DFT results

We ran r2SCAN on Au₂Mg₃Sr [P6/mmm] and found that its Im ε_inter at ħω = 0.5 eV is 95, its Im ε_inter at ħω = 0.75 eV is 75, its Im ε_inter at ħω = 1 eV is 49, its Im ε_inter at ħω = 1.25 eV is 26, its Im ε_inter at ħω = 1.5 eV is 17 and its Im ε_inter at ħω = 2 eV is 9.1.
When Al₄Cr₂Hf [I4/mmm] is calculated with r2SCAN, the Im ε_inter at ħω = 3 eV is 18 and the Im ε_inter at ħω = 5 eV is 11.
We ran r2SCAN+rVV10 on PaIn₂LiTe₄ [P2/m] and found that its Im ε_inter at ħω = 3 eV is 12 and its Im ε_inter at ħω = 5 eV is 10.
When Sc6Ni2Au [Immm] is calculated with r2SCAN, the Im ε_inter at ħω = 0.5 eV is 64, the Im ε_inter at ħω = 0.75 eV is 41, the Im ε_inter at ħω = 1 eV is 34, the Im ε_inter at ħω = 1.25 eV is 31, the Im ε_inter at ħω = 1.5 eV is 28 and the Im ε_inter at ħω = 2 eV is 17.
We ran r2SCAN on Ti₄Hf₃As₄ [Immm] and found that its Im ε_inter at ħω = 3 eV is 13 and its Im ε_inter at ħω = 5 eV is 9.8.
We ran r2SCAN on Ru₅MoNb₆ [Immm] and found that its Im ε_inter at ħω = 3 eV is 28 and its Im ε_inter at ħω = 5 eV is 19.
We ran r2SCAN+rVV10 on SbAsP2 [R3m] and found that its Im ε_inter at ħω = 0.5 eV is 8.7, its Im ε_inter at ħω = 0.75 eV is 15, its Im ε_inter at ħω = 1 eV is 15, its Im ε_inter at ħω = 1.25 eV is 23, its Im ε_inter at ħω = 1.5 eV is 19 and its Im ε_inter at ħω = 2 eV is 22.
When Ga₄IrCa [Pmma] is calculated with r2SCAN, the Im ε_inter at ħω = 3 eV is 18 and the Im ε_inter at ħω = 5 eV is 8.2.